According to r2SCAN+rVV10+SOC, Y2AuIn (space group P4/mmm) (remark: doubtful) has a mean magnitude of the group velocity on the Fermi surface of 5.119 10⁵ m/s.
According to DFT-LDA, ordered Ba$_{0.75}$Ca$_{0.25}$ (space group P4/mmm, #123) (remark: doubtful) has a mean magnitude of the group velocity on the Fermi surface of 2.342 10⁵ m/s.